Within BEEF-vdW on rev-vdW-DF2 geometries, an ordered monolayer of the alcohol C10H5F17O (R-OH → RO* + H*, R = 1H,1H,2H,2H-perfluorodecyl, H* on a surface anion) on clean alpha-Al₂O₃ (0001) (remark: this kind of calculation missed its lab check; at one density or more, a surface atom has sunk, which raises the work function, and another form may be as low) is found to have a grafting density σ with minimum energy per molecule (σ = 2.04, 2.56 or 3.41) of 2.04 molecules/nm².
Within optB88-vdW on rev-vdW-DF2 geometries, an ordered monolayer of the alcohol C12H26O (R-OH → RO* + H*, R = dodecyl, H* on a surface anion) on bare monoclinic HfO₂(001) substrate (remark: this kind of calculation missed its lab check; at one density or more, includes a rearrangement of the surface) is found to have a surface density that minimises the energy per molecule, of the two values 2.53 and 3.79 of 2.53 molecules/nm².